r2SCAN+rVV10 predicts that the (01-1) surface of MgSO4·5H2O (space group P-1) has a surface energy of 0.35 J/m2.